Calculated properties

r2SCAN predicts that SrSm2FeS5 (I4/mcm) has a volume of 22.1 Å³ per atom.
r2SCAN, with faces that a learned potential relaxed and DFT didn't gives alpha-NaVO₃ a formation energy of a 5 nm particle, from slabs that a learned potential relaxed and DFT didn't of -2.448 eV per atom.
r2SCAN gives Pd₁₂Au₃Sb (No. 123) a shear modulus of 41 GPa and a Young's modulus of 115 GPa.
HSE06 predicts that CaCu₂S₂ (No. 164) has a calculated least direct gap of 2.38 eV, a density of 4.40 g/cm³ and an energy above competing phases of -7 meV/atom.
r2SCAN gives TiNi₄P₂ (No. 136) an elongation of the equilibrium shape of 1, a flatness of the equilibrium shape of 1.06, a mean surface energy of the equilibrium shape of 1.874 J/m², a formation energy of a 5 nm particle of -0.554 eV per atom and a sphericity of the equilibrium shape of 0.95.
r2SCAN+rVV10 gives Ca₂VO₃ (No. 164) a calculated band gap of 1.80 eV.
r2SCAN predicts that the (210) face of beta-AgAlO₂ has a surface energy of 1.30 J/m².
r2SCAN predicts that Ca₂PF (No. 166) has a density of 2.59 g/cm³, an energy above competing phases of 214 meV/atom and a cohesive energy of 4.33 eV/atom.
r2SCAN+rVV10 gives Ba2Cu2S3 (C2/m) a binding energy of a hydrogen-like acceptor of 216.2 meV, an orbital radius of a hydrogen-like acceptor of 3.2 Å, a binding energy of a hydrogen-like donor of 58.4 meV, an orbital radius of a hydrogen-like donor of 11.4 Å and a static permittivity that screens a point charge of 10.9.
r2SCAN (on a learned potential's structures, which DFT didn't relax again where its forces were small, with any size correction from that potential's own relaxations) predicts that Lu₆WO₁₂ (No. 148) (ion: O, by: vacancy, directions: 3) has a migration barrier for O by vacancies in all three directions of 0.97 eV.
r2SCAN+U gives CeAgP₄O₁₂ (No. 14) a calculated least direct gap of 2.03 eV.
r2SCAN+rVV10 predicts that Sr₅Bi₃O (No. 140) has a largest atomic moment of 0.20 μB, a magnetisation of 0.00 T and a lead of parallel spins over the best other order of -7 meV per magnetic atom.
evGW0 from r2SCAN predicts that Ag2ZnSiTeS3 (Cm) has a least direct gap by evGW0 of 2.08 eV.
HSE06 with spin-orbit coupling gives K₂PtAs₂ (No. 63) an excess of the least direct gap over the band gap by HSE06 with spin-orbit coupling of 0.01 eV and a narrowing of HSE06's band gap by spin-orbit coupling of 0.01 eV.
r2SCAN predicts that ScCoGe (No. 62) has a largest atomic moment of 0.98 μB, a magnetisation of 0.00 T, a size of the spin polarisation at Fermi level of 0.00 % and a lead of parallel spins over the best other order of -38 meV per magnetic atom.
an optimally tuned hybrid (PBE-based, with a spin-orbit correction) predicts that Cs₃InO₃ (No. 12) has a calculated excess of the least direct gap over the band gap, by the optimally tuned hybrid of 0.02 eV.
r2SCANh gives eta2-CuAl (C2/m) a magnetic moment of 0.00 μB per atom.
r2SCAN+rVV10 predicts that the (112) face of Sc₄AuGa₃ (No. 123) has a work function of 3.85 eV.
r2SCAN predicts that LiIr3 (Imm2) has a magnetic moment of 0.00 μB per atom.
r2SCAN predicts that Ba₃Al₂P₄ (No. 62) has an electron mass in the lightest direction of 0.68 mₑ, an electron mass in the heaviest direction of 2.42 mₑ, an electrons' distance to the next band at their edge of 0.19 eV, an electrons' least distance to the next band, among the states near their edge of 0.02 eV, a distance from the electrons' edge to the other spin's of 0.00 eV and a hole mass in the lightest direction of 1.14 mₑ.
HSE06 gives CsCu3O2 (P-3m1) a formation energy of -0.79 eV per atom.
r2SCAN gives the (110) face of Fe₄Co (No. 139) a work function of 4.91 eV.
r2SCAN+rVV10 gives the (001) face of NaSmCoWO₆ (No. 4) (remark: 4f levels left out) a semilocal electron affinity of 2.56 eV and a semilocal ionisation energy of 3.83 eV.
PBEsol gives α-MoB a magnetic moment of 0.00 μB per atom.
r2SCAN gives Y3Cu2Ga9 (Immm) a magnetic moment of 0.00 μB per atom.
G0W0@r2SCAN (with r2SCAN's spin-orbit coupling added) gives BaZnS₂ (No. 62) a calculated least direct gap by G0W0 with spin-orbit coupling of 3.43 eV and a calculated excess of the least direct gap over the band gap by G0W0 with spin-orbit coupling of 0.00 eV.
r2SCAN+rVV10 gives Ti₂AsTe₂ (No. 166) a bulk modulus of 44 GPa.
r2SCAN gives Sr₂Zn₅Ga₃ (No. 115) a density of 5.86 g/cm³, an energy above competing phases of 45 meV/atom, a cohesive energy of 2.30 eV/atom and a states at Fermi level of 0.43 per eV per atom.
r2SCAN gives Hf₃P (No. 86) (spin-restricted) a density of 12.47 g/cm³, a cohesive energy of 6.48 eV/atom and a states at Fermi level of 0.537 per eV per atom.
r2SCAN gives the (010) face of NiIr₇N₁₆ (No. 1) (spin-restricted) a surface energy of 1.27 J/m².
r2SCAN+rVV10 gives the (101̄1) face of SrRh₃Ge₂ (No. 191) a surface energy of 1.78 J/m².
HSE06 predicts that K₂ZnSnTe₄ (No. 121) has a calculated least direct gap of 1.65 eV and a calculated band gap with spin-orbit coupling of 1.20 eV.